First-principles data

compound  symmetry  system  method  surface formation energy [J/m2]  experimental value
orthorhombic Na<sub>2</sub>Li<sub>2</sub>B<sub>2</sub>O<sub>5</sub>(0 0 1)  Cmcm  terminated by half a plane of NaO, with B beneath  DFT (r2SCAN)  0.8  -
orthorhombic GaO(1 1 0)  Imm2  O-terminated, with Ga beneath  DFT (r2SCAN)  1.1  -
orthorhombic-I ZrO2  Pbca  (001) surface, ending in O over O and Zr  DFT (r2SCAN)  1.8  ZrO2 (amorphous): mean surface energy = 0.7 J/m² (surface enthalpy, derived from calorimetric data)
triclinic C<sub>14</sub>H<sub>28</sub>CoN<sub>2</sub>O<sub>12</sub>(0 1 1)  P-1  HO<sub>2</sub>-terminated, with H beneath  r2SCAN+U+rVV10  0.3  -
tetragonal ordered Ta<sub>0.5</sub>Nb<sub>0.5</sub>Mn(1 0 2)  P4/mmm  TaNbMn<sub>2</sub>-terminated, with TaNbMn<sub>2</sub> beneath  DFT (r2SCAN)  3.1  -
monoclinic PdGeSeS<sub>2</sub>(2 0 -1)  C2/m  Se-terminated, with Pd beneath  r2SCAN+rVV10  0.2  -
monoclinic SnP<sub>2</sub>O<sub>6</sub>(1 0 0)  P2<sub>1</sub>/c  Sn-terminated, with O beneath  r2SCAN+rVV10  0.1  -
SrC<sub>2</sub>-II(1 1 1)  -  C-terminated, with Sr beneath  DFT (r2SCAN)  0.5  -
monoclinic MgGa<sub>2</sub>TeO<sub>6</sub>(1 1 0)  C2/c  O-terminated, with Ga and O beneath  DFT (r2SCAN)  0.9  -
La2Al3Ge4  Cmce  (001) surface, ending in half a plane of Al over Ge  DFT (r2SCAN)  0.8  -
orthorhombic CaB<sub>3</sub>O<sub>5</sub>(OH)  Pna2<sub>1</sub>  (1 1 0) slab, H-terminated, with O and H beneath  DFT (r2SCAN)  0.8  -
orthorhombic TaSe<sub>5</sub>(0 1 0)  Cmcm  terminated by 2 Se, with Se beneath  r2SCAN+rVV10  0.1  -